Computed values

Zn3Al (space group I4/mmm) was studied in r2SCAN+rVV10, harmonic, where its min ω_opt(Γ) (r2SCAN, < 0 if imaginary) equals 122 cm^-1, its ω_max(Γ) (r2SCAN, no LO-TO splitting) equals 253 cm^-1, its lowest wavenumber of the cell-doubling phonons calculated with r2SCAN (negative if imaginary) equals 71 cm^-1, its softest unstable phonon frequency calculated with the r2SCAN functional (negative, or 0 if there is none) equals 0 cm^-1, its maximum phonon wavenumber at the r2SCAN level equals 269 cm^-1 and its centre of gravity of the r²SCAN vibrational density of states equals 144 cm^-1.